1. monoclinic ordered In0.6Al0.4P0.8As0.2 (space group No. 8), neutral P self-interstitial, 30-atom cell, from the pure elements: LAK (remark: doubtful: it includes the strain energy of another functional's geometry) formation energy 4.25 eV